Simulation summary

[PBEsol] Sc2PdRh [No. 123]: elastic tensor component C13 = 115.7 GPa, elastic tensor component C33 = 179.2 GPa, elastic tensor component C44 = 55.34 GPa, intraband plasma frequency ω_p (isotropic average) = 5.409 eV, in-plane Drude plasma frequency = 4.764 eV, c-axis unscreened plasma energy = 6.510 eV
[rVV10] TlGaSSe [P63mc], +1.2% biaxial strain in the (0001) plane: lowest optical-branch frequency at the BZ center (negative for an imaginary mode) = 16.19 cm-1